First-principles data

Ba<sub>2</sub>AuSn in P4/mmm by r2SCAN meta-GGA => barium electric field gradient (V<sub>zz</sub>) -2.85 ×10²¹ V/m², asymmetry parameter η of the Ba EFG tensor 0.00, absolute value of the nuclear quadrupole coupling constant of barium 16.3 MHz, highest Ba NQR frequency 8.14 MHz, tin electric field gradient (V<sub>zz</sub>) -24.4 ×10²¹ V/m², asymmetry parameter η of the Sn EFG tensor 0.00
RbCd(CO<sub>3</sub>)F in P-6c2 by r2SCAN meta-GGA => rubidium electric field gradient (V<sub>zz</sub>) -4.59 ×10²¹ V/m², asymmetry parameter η of the Rb EFG tensor 0.00, absolute value of the nuclear quadrupole coupling constant of rubidium 14.8 MHz, highest Rb NQR frequency 7.41 MHz, cadmium electric field gradient (V<sub>zz</sub>) 1.96 ×10²¹ V/m², asymmetry parameter η of the Cd EFG tensor 0.00
Nb<sub>3</sub>Fe in P2<sub>1</sub>/m by r2SCAN meta-GGA => iron electric field gradient (V<sub>zz</sub>) 4.34 ×10²¹ V/m², asymmetry parameter η of the Fe EFG tensor 0.09
RbHgF<sub>5</sub> in C2/m by r2SCAN meta-GGA => rubidium electric field gradient (V<sub>zz</sub>) -2.96 ×10²¹ V/m², asymmetry parameter η of the Rb EFG tensor 0.61, absolute value of the nuclear quadrupole coupling constant of rubidium 9.55 MHz, highest Rb NQR frequency 5.06 MHz